DFT results

Q: What does DFT (r2SCAN) give for an omega-Hf(10-11) slab (Hf-terminated, with Hf and Hf beneath)?
A: The half the trace of the surface stress tensor (tensile positive) is 2.3 N/m.

Task: estimate the DFT (r2SCAN) result for a monoclinic Sr<sub>2</sub>Ru<sub>2</sub>Ge<sub>2</sub>N(20-1) slab (C2/m, no. 12) (Ge-terminated, with Ru beneath).
Answer: half the trace of the surface stress tensor (tensile positive) 0.6 N/m

Q: What does DFT (r2SCAN) give for an orthorhombic Ru<sub>6</sub>ZnSi<sub>5</sub>(011) slab (Immm, no. 71) (terminated by a half-occupied layer of Zn, with Ru beneath)?
A: The half the trace of the surface stress tensor (tensile positive) is 2.4 N/m.

Q: What does DFT (r2SCAN) give for a hexagonal Ba<sub>3</sub>SrNb<sub>2</sub>O<sub>9</sub>(0001) slab (P6<sub>3</sub>/m, no. 176) (terminated by a half-occupied layer of Sr, with 3 O beneath)?
A: The half the trace of the surface stress tensor (tensile positive) is 0.1 N/m.

Task: estimate the DFT (r2SCAN) result for a cubic perovskite BaBiO<sub>3</sub>(210) slab (terminated by a half-occupied layer of BiO<sub>2</sub>, with BaO beneath).
Answer: half the trace of the surface stress tensor (tensile positive) 0.8 N/m

Q: What does r2SCAN+rVV10 give for a rhombohedral TlSbTe<sub>2</sub>(0001) slab (R-3m, no. 166) (terminated by a half-occupied layer of Tl, with Te beneath)?
A: The half the trace of the surface stress tensor (tensile positive) is 0.4 N/m.

Task: estimate the DFT (r2SCAN) result for a hexagonal Ba<sub>3</sub>CrS<sub>5</sub>(11-20) slab (P6<sub>3</sub>/mcm, no. 193) (S-terminated, with 2 Ba beneath).
Answer: half the trace of the surface stress tensor (tensile positive) 0.7 N/m

Q: What does DFT (r2SCAN) give for a trigonal NiRh<sub>3</sub>Ga<sub>2</sub>(0001) slab (P-3m1, no. 164) (terminated by a half-occupied layer of Rh, with Ga beneath)?
A: The half the trace of the surface stress tensor (tensile positive) is 2.3 N/m.

Task: estimate the r2SCAN+rVV10 result for an orthorhombic PuSb<sub>2</sub>(001) slab (Cmce, no. 64) (Sb-terminated, with Pu beneath).
Answer: half the trace of the surface stress tensor (tensile positive) 1.2 N/m

Q: What does DFT (r2SCAN) give for an orthorhombic Ti<sub>6</sub>Mn<sub>5</sub>Pt(100) slab (Immm, no. 71) (Ti<sub>6</sub>Mn<sub>5</sub>Pt-terminated, with Ti<sub>6</sub>Mn<sub>5</sub>Pt beneath)?
A: The half the trace of the surface stress tensor (tensile positive) is -1.4 N/m.

Q: What does DFT (r2SCAN) give for an orthorhombic Li<sub>4</sub>Si<sub>2</sub>H(021) slab (Cmmm, no. 65) (terminated by a half-occupied layer of Li, with Li and Si beneath)?
A: The half the trace of the surface stress tensor (tensile positive) is 0.0 N/m.

Task: estimate the DFT (r2SCAN) result for an orthorhombic Nb<sub>2</sub>Pt<sub>3</sub>(110) slab (Immm, no. 71) (Nb<sub>2</sub>Pt<sub>3</sub>-terminated, with Nb<sub>2</sub>Pt<sub>3</sub> beneath).
Answer: half the trace of the surface stress tensor (tensile positive) 3.0 N/m

Q: What does DFT (r2SCAN) give for a trigonal Hf<sub>6</sub>CN<sub>2</sub>(10-11) slab (P-31m, no. 162) (Hf-terminated, with N, Hf, Hf and C beneath)?
A: The half the trace of the surface stress tensor (tensile positive) is 0.9 N/m.

Task: estimate the r2SCAN+rVV10 result for a monoclinic Sc<sub>2</sub>Te<sub>3</sub>(10-2) slab (P2<sub>1</sub>/m, no. 11) (Te-terminated, with ScTe beneath).
Answer: half the trace of the surface stress tensor (tensile positive) 0.4 N/m

Task: estimate the r2SCAN+rVV10 result for a monoclinic Sc<sub>4</sub>AsTe<sub>4</sub>(101) slab (C2/m, no. 12) (terminated by ScTe<sub>2</sub> (out of Sc<sub>4</sub>AsTe<sub>4</sub>), with Sc<sub>3</sub>AsTe<sub>2</sub> (out of Sc<sub>4</sub>AsTe<sub>4</sub>) and Sc<sub>4</sub>AsTe<sub>4</sub> beneath).
Answer: half the trace of the surface stress tensor (tensile positive) 0.0 N/m

Q: What does DFT (r2SCAN) give for an orthorhombic LiCaSi<sub>2</sub>(100) slab (Pnma, no. 62) (terminated by a half-occupied layer of Li, with Ca beneath)?
A: The half the trace of the surface stress tensor (tensile positive) is 0.0 N/m.

Task: estimate the r2SCAN+rVV10 result for a tetragonal CH<sub>5</sub>B<sub>9</sub>Br<sub>5</sub>Cs(001) slab (P4/nmm, no. 129) (terminated by a half-occupied layer of Cs, with Br beneath).
Answer: half the trace of the surface stress tensor (tensile positive) 0.0 N/m

Q: What does DFT (r2SCAN) give for a tetragonal LaZnIn<sub>5</sub>(100) slab (P4/mmm, no. 123) (terminated by a half-occupied layer of In, with LaZnIn<sub>2</sub> beneath)?
A: The half the trace of the surface stress tensor (tensile positive) is 1.2 N/m.

Q: What does r2SCAN+U give for the (31-1) surface of InVF4 (C2/c) (ending in F over F and F)?
A: The half the trace of the surface stress tensor (tensile positive) is 0.0 N/m.

Q: What does DFT (r2SCAN) give for an orthorhombic ErPtZn(001) slab (Pnma, no. 62) (Er-terminated, with Pt beneath)?
A: The half the trace of the surface stress tensor (tensile positive) is 0.2 N/m.

Q: What does DFT (r2SCAN) give for a cubic RuRhGa<sub>2</sub>(100) slab (Fm-3m, no. 225) (terminated by a half-occupied layer of Ga, with RuRh beneath)?
A: The half the trace of the surface stress tensor (tensile positive) is 0.8 N/m.

Task: estimate the DFT (r2SCAN) result for the (001) surface of Rh4In3Ga (P4/mmm) (ending in half a plane of In over Rh and In).
Answer: half the trace of the surface stress tensor (tensile positive) -0.6 N/m

Q: What does r2SCAN+rVV10 give for the (110) surface of InAlBi2 (I-42d) (ending in Bi over InAl)?
A: The half the trace of the surface stress tensor (tensile positive) is 0.6 N/m.

Q: What does DFT (r2SCAN) give for an orthorhombic Li<sub>2</sub>Tm<sub>3</sub>Ge<sub>3</sub>(130) slab (Cmcm, no. 63) (terminated by 2 Li, with Tm<sub>2</sub>Ge<sub>2</sub> beneath)?
A: The half the trace of the surface stress tensor (tensile positive) is 0.4 N/m.